Calculated properties

| Crystal | Method | Remark | Result | measured |
|---|---|---|---|---|
| Fm-3m Au(100) on I41/amd ScPO4(110) | r2SCAN+rVV10 | this method failed a lab check: work of separation | interfacial work of separation 0.423 J m⁻² | - |
| monoclinic NbSb2(001) covered by rutile IrO2(100) | r2SCAN+rVV10 | - | interfacial work of separation 3.77 J m⁻²; minimum atom–atom distance between film and substrate 1.93 angstrom; Φ(IrO2) − Φ(NbSb2) 2.44 eV | - |
| ferroelectric orthorhombic ZrO2(110) covered by cubic SrF2(110) | r2SCAN+rVV10 | - | interfacial work of separation 1.30 J m⁻²; minimum atom–atom distance between film and substrate 2.09 angstrom; dipole potential step across the interface -1.17 eV | - |
| hexagonal ZnO(0001)B covered by cubic GaN(111)A | r2SCAN+rVV10 | - | interfacial work of separation 4.55 J m⁻²; minimum atom–atom distance between film and substrate 1.90 angstrom | - |
| orthorhombic SiS2(100) covered by cubic SrCl2(111) | r2SCAN+rVV10 | - | interfacial work of separation 0.0940 J m⁻²; minimum atom–atom distance between film and substrate 3.38 angstrom; dipole potential step across the interface 0.128 eV | - |
| cubic CaO(100) covered by cubic SrCl2(110) | r2SCAN+rVV10 | - | interfacial work of separation 0.598 J m⁻²; minimum atom–atom distance between film and substrate 2.58 angstrom; dipole potential step across the interface 0.628 eV | - |
| F-43m CdTe(110) on I4/mmm Rb2CaH4(001) | r2SCAN+rVV10 | - | interfacial work of separation 0.332 J m⁻²; minimum atom–atom distance between film and substrate 1.79 angstrom; dipole potential step across the interface 2.51 eV | - |
| cubic PbS(100) covered by rock-salt KF(100) | r2SCAN+rVV10 | - | interfacial work of separation 0.278 J m⁻²; minimum atom–atom distance between film and substrate 2.75 angstrom; dipole potential step across the interface -0.917 eV | - |
| rock-salt PaAs(100) covered by hexagonal Ru(10-10) | r2SCAN+rVV10 | - | interfacial work of separation 4.44 J m⁻²; minimum atom–atom distance between film and substrate 2.39 angstrom; Φ(Ru) − Φ(PaAs) 1.51 eV | - |
| monoclinic HfSe3(001) covered by monoclinic TiS3(10-1) | r2SCAN+rVV10 | - | interfacial work of separation 0.310 J m⁻²; minimum atom–atom distance between film and substrate 3.39 angstrom; dipole potential step across the interface 0.0755 eV | - |
| P42/mnm RuO2(100) on Pm-3m YbHg(110) | r2SCAN+rVV10 | - | interfacial work of separation 3.09 J m⁻²; minimum atom–atom distance between film and substrate 2.14 angstrom; Φ(RuO2) − Φ(YbHg) 2.38 eV | - |
| tetragonal BaO2(110) covered by cubic BaSe(100), lattice match 2 | r2SCAN+rVV10 | - | interfacial work of separation 0.411 J m⁻²; minimum atom–atom distance between film and substrate 2.85 angstrom; dipole potential step across the interface 1.13 eV | - |
| cubic PbS(110) covered by wurtzite-derived Mg2PN3(100) | r2SCAN+rVV10 | - | interfacial work of separation 0.789 J m⁻²; minimum atom–atom distance between film and substrate 2.33 angstrom; dipole potential step across the interface -0.896 eV | - |
| Immm CsO(013) on Fm-3m RbH(100) | r2SCAN+rVV10 | - | interfacial work of separation 0.0909 J m⁻²; minimum atom–atom distance between film and substrate 3.56 angstrom; dipole potential step across the interface 0.0433 eV | - |
| F-43m ZnSe(111)B on P-3m1 La2O3(0001), fit 2 | r2SCAN+rVV10 | - | interfacial work of separation 0.998 J m⁻²; minimum atom–atom distance between film and substrate 1.86 angstrom; dipole potential step across the interface 0.460 eV | - |
| cubic BAs(110) covered by monoclinic Pd5B2(100) | r2SCAN+rVV10 | this method failed a lab check: work of separation | interfacial work of separation 2.20 J m⁻² | - |
| P63/mmc PtSb(10-11) on C2/c Y2SiO5(10-1) | r2SCAN+rVV10 | this method failed a lab check: work of separation | interfacial work of separation 0.748 J m⁻² | - |
| W(110)/NbC(001) stack | r2SCAN+rVV10 | - | interfacial work of separation 3.96 J m⁻²; work of adhesion (capped at twice the metal surface energy) 3.96 J m⁻²; equilibrium contact angle 89.4 degrees; film–substrate separation 1.44 angstrom | - |
| F-43m InSb(110) on R-3c InF3(01-12) | r2SCAN+rVV10 | - | interfacial work of separation 0.746 J m⁻²; minimum atom–atom distance between film and substrate 2.06 angstrom; dipole potential step across the interface -1.01 eV | - |
| Pd(111) on Al2O3(01−12) (corundum structure) | r2SCAN+rVV10 | this method failed a lab check: a work of adhesion's change between two substrates | interfacial work of separation 1.38 J m⁻²; work of adhesion (capped at twice the metal surface energy) 1.38 J m⁻²; equilibrium contact angle 106 degrees | Pd on Al2O3 (α): work of adhesion 1 J/m² ((0001) face, liquid metal, in He, sessile drop contact angle) |
| β-W(110) covered by hexagonal WN(0001) | r2SCAN+rVV10 | - | interfacial work of separation 6.54 J m⁻²; minimum atom–atom distance between film and substrate 2.56 angstrom; Φ(WN) − Φ(W) 0.460 eV | - |
| rhombohedral GeTe(11-20) covered by zircon-type ZrSiO4(100) | r2SCAN+rVV10 | - | interfacial work of separation 0.697 J m⁻²; minimum atom–atom distance between film and substrate 2.04 angstrom; dipole potential step across the interface -0.147 eV | - |
| rock-salt LiF(100) covered by cubic La(100) | r2SCAN+rVV10 | this method failed a lab check: work of separation | interfacial work of separation 0.263 J m⁻² | - |
| monoclinic As2Se3(010) covered by orthorhombic CaCl2(010) | r2SCAN+rVV10 | - | interfacial work of separation 0.261 J m⁻²; minimum atom–atom distance between film and substrate 3.19 angstrom; dipole potential step across the interface 0.845 eV | - |
| fcc Rh(111) covered by cubic Ir(111) | r2SCAN+rVV10 | - | interfacial work of separation 5.68 J m⁻²; minimum atom–atom distance between film and substrate 2.68 angstrom; Φ(Ir) − Φ(Rh) 0.407 eV | - |
| defect chalcopyrite ZnIn2Se4(100) covered by fcc Au(100) | r2SCAN+rVV10 | this method failed a lab check: work of separation | interfacial work of separation 0.898 J m⁻² | - |
| Fm-3m CsF(100) on Fm-3m PbS(100) | r2SCAN+rVV10 | - | interfacial work of separation 0.400 J m⁻²; minimum atom–atom distance between film and substrate 3.01 angstrom; dipole potential step across the interface -1.55 eV | - |
| cubic Si(110) covered by tetragonal ZnSnP2(110) | r2SCAN+rVV10 | - | interfacial work of separation 2.70 J m⁻²; minimum atom–atom distance between film and substrate 2.26 angstrom; dipole potential step across the interface -0.192 eV | - |
| P63/mmc Co(10-10) on P4/nmm CaHBr(001) | r2SCAN+rVV10 | this method failed a lab check: work of separation | interfacial work of separation 0.421 J m⁻² | - |
| orthorhombic InGaN2(010) [wurtzite (10-10)] covered by trigonal PtSe2(0001) | r2SCAN+rVV10 | this method failed a lab check: work of separation | interfacial work of separation 0.664 J m⁻² | - |
| cubic SrZrO3(110) covered by orthorhombic KNbO3(010), lattice match 2 | r2SCAN+rVV10 | - | interfacial work of separation 2.60 J m⁻²; minimum atom–atom distance between film and substrate 2.03 angstrom; dipole potential step across the interface 0.503 eV | - |
| L10 MnPt(001) covered by fcc Cu(100) | r2SCAN+rVV10 | - | interfacial work of separation 3.50 J m⁻²; minimum atom–atom distance between film and substrate 2.45 angstrom; Φ(Cu) − Φ(MnPt) -0.573 eV | - |